When a neutral missing Te atom in Ba11Bi4Te5 (Cc, monoclinic) (Te-rich) is calculated with r2SCAN+rVV10, the defect formation energy is 4.51 eV.
We ran HSE06 hybrid DFT on a neutral missing O atom in CdAs2O6 (P-31m, trigonal) (O-rich) and found that its defect formation energy is 3.96 eV.
When a neutral missing Mn atom in Mn2Co5Si12 (I4/mmm, tetragonal) (Mn-rich) is calculated with r2SCAN meta-GGA, the defect formation energy is 0.42 eV.
We ran r2SCAN meta-GGA on a neutral missing Mg atom in Mg5Tl2In12Si5Sb2As2P20 (C2, monoclinic) (Mg-rich) and found that its defect formation energy is 3.59 eV.
We ran r2SCAN meta-GGA on a neutral missing N atom in LiSi2N3 (Cmc21, orthorhombic) (N-rich) and found that its defect formation energy is 5.38 eV.
We ran r2SCAN meta-GGA on a neutral missing O atom in SrGeO3 (Pm-3m, cubic) (O-rich) and found that its defect formation energy is 3.39 eV.
We ran r2SCAN meta-GGA on a neutral missing Ag atom in chalcopyrite AgInTe2 (Ag-rich) and found that its defect formation energy is 0.56 eV.
When a neutral N vacancy in ScMo4N6 (P-31m) (N-rich) is calculated with r2SCAN meta-GGA, the defect formation energy is 1.57 eV.
When a neutral Se vacancy in Ca2Cd2P2Se (R-3m) (Se-rich) is calculated with r2SCAN meta-GGA, the defect formation energy is 5.09 eV.
When a neutral missing Fe atom in FeRh2Zn (I4/mmm, tetragonal) (Fe-rich) is calculated with r2SCAN meta-GGA, the defect formation energy is 2.84 eV.
When a neutral missing Ni atom in VNiPd (Pmmn, orthorhombic) (Ni-rich) is calculated with r2SCAN meta-GGA, the defect formation energy is 1.91 eV.
When a neutral missing O atom in CaBAsO5 (P31, trigonal) (O-rich) is calculated with r2SCAN meta-GGA, the defect formation energy is 2.11 eV.